Computed values

With HSE06, we obtain for HfRe2S3Se2Te [Cm] a calculated Eg of 0.80 eV. With HSE06, we obtain for the (010) surface of BeZnS2 [Cm] (3.6 Å film) a nearest-neighbor distance averaged over all atoms of 2.068 Å, a height difference between the highest and lowest nuclei in the film of 2.381 Å and a closest atom–atom distance of 1.996 Å. Calculations on the (100) surface of RhNiP [P4/nmm] (6.9 Å film) with BEEF-vdW yield a specific surface energy of 1.70 J m⁻². With BEEF-vdW, we obtain for the (100) surface of Pd7CuP2 [I4/mmm] (5.8 Å film) (remark: doubtful) a D(E) averaged from about 0.2 eV below to about 0.2 eV above EF of 0.394 states/eV per atom. With r2SCAN, we obtain for an indium atom occupying a molybdenum lattice site in majindeite (Mg2Mo3O8) (1 in 6) (remark: doubtful: the reference from which the result counts may be unsound) a ΔE_sub of 2.61 eV. With PET-MAD-S 1.6 (machine-learned potential), we obtain for the (010) surface of Ca3PdCu [P21/m] (8.3 Å film) a specific surface energy of 0.83 J m⁻². Calculations on GaAlSe3 [Cmc2_1] with HSE06+D3 yield a lattice parameter along the a axis of 3.775 Å, a b-axis lattice constant of 19.73 Å, a unit-cell parameter c of 6.170 Å, a crystallographic density Dx of 4.824 g/cm³, a nearest-neighbor distance averaged over all atoms of 2.409 Å and an Al–neighbour distance averaged over the 6 closest atoms of 2.574 Å. With PBEsol, we obtain for Y2MnSe3S [R-3m] an atomic volume of 25.7 Å³ per atom. Calculations on a lutetium atom occupying a calcium lattice site in CaTiF6 [C2/m] (1 in 4) with DD-r²SCANH (remark: doubtful: the k-mesh, or the interpolation on it, may be too coarse) yield a calculated largest spacing between adjacent energy levels near the Fermi level of 6.927 eV and a calculated occupied-unoccupied gap of 0.000 eV. Calculations on the (100) face of SrCoSi [P4/nmm] (7.7 Å film) with r2SCAN yield an E_vac − EF of 3.24 eV. With PET-OMat-S (machine-learned potential), we obtain for the (10-10) face of La6InSn2 [P-62m] (15.0 Å film) a specific surface energy of 0.69 J m⁻². Calculations on Cu substituting for Zn (12-fold site) in Ti3Zn3N [Fd-3m] (1 in 12) with r2SCAN yield a D(E) averaged from about 0.4 eV below to about 0.4 eV above EF of 0.694 states/eV per atom. Calculations on Zr5In2Sn [I4/mcm] with r²SCAN+rVV10 yield a D(E) averaged from about 0.4 eV below to about 0.4 eV above EF of 1.055 states/eV per atom. Calculations on Ta5MoPt10 [Immm] with r2SCAN yield a D(E) averaged from about 0.4 eV below to about 0.4 eV above EF of 0.569 states/eV per atom and an enthalpy of mixing ΔH_mix from the Cmmm end members Mo3Pt5 and Ta3Pt5 of -60.33 meV per atom. Calculations on a palladium atom occupying a nickel lattice site in CaYNi4Si4 [Cmmm] (1 in 12) with HSE06 yield a ΔE_sub of -0.41 eV. With PBEsol, we obtain for a neutral missing sulfur atom (site 2 of 5) in ordered CdS0.625Te0.375 [Cm] (32-atom cell, from the pure elements) an energy of formation of 2.79 eV.